{"formula": "the gas-phase dissociative ionization e⁻ + TaCl5(NH3) → TaCl5 + NH3⁺ + 2 e⁻", "xc": "ωB97M-V//ωB97X-D3(BJ)", "remark": "not checked against measurements", "Eth (thermochemical, 0 K) [eV]": 11.34}
{"formula": "gas-phase dissociative electron attachment e⁻ + MeNHNH2 → CH3NNH2⁻ + H", "case": "parent molecule: methylhydrazine", "xc": "PBE0-D3(BJ)//ωB97X-D3(BJ)", "remark": "not checked against measurements", "Eth (thermochemical, 0 K) [eV]": 3.39}
{"formula": "electron-attachment-induced fragmentation of vapor-phase CoHF2 into CoHF⁻ and neutral F", "xc": "B2GP-PLYP-D3(BJ)//ωB97X-D3(BJ)", "remark": "not checked against measurements; spin-contaminated", "Eth (thermochemical, 0 K) [eV]": 1.90}
{"formula": "gas-phase ion-pair formation e⁻ + GaHEt → GaH⁻ + C2H5⁺ + e⁻", "xc": "ωB97M-V//ωB97X-D3(BJ)", "remark": "not checked against measurements", "Eth (thermochemical, 0 K) [eV]": 9.16}
{"formula": "O⁻ formation from gaseous ClO2F by electron-induced ion-pair dissociation, leaving ClOF⁺", "xc": "B2GP-PLYP-D3(BJ)//ωB97X-D3(BJ)", "remark": "not checked against measurements", "Eth (thermochemical, 0 K) [eV]": 12.38}
{"formula": "the gas-phase dissociative ionization e⁻ + Pt(CO)2(PF3) → Pt(CO)2⁺ + PF3 + 2 e⁻", "xc": "B2GP-PLYP-D3(BJ)//ωB97X-D3(BJ)", "remark": "not checked against measurements", "Eth (thermochemical, 0 K) [eV]": 10.26}
{"formula": "gas-phase dissociative ionization e⁻ + InMe2(tBu) → InMe(tBu)⁺ + CH3 + 2 e⁻", "xc": "B2GP-PLYP-D3(BJ)//ωB97X-D3(BJ)", "remark": "not checked against measurements", "Eth (thermochemical, 0 K) [eV]": 8.17}
{"formula": "electron-impact cracking of HNiPr2 gas to CH3CHNHCH(CH3)2⁺ + CH3 + 2e⁻", "case": "parent molecule: diisopropylamine", "xc": "B2GP-PLYP-D3(BJ)//ωB97X-D3(BJ)", "remark": "this method's mean absolute error is over its lab check's limit", "Eth (thermochemical, 0 K) [eV]": 8.37}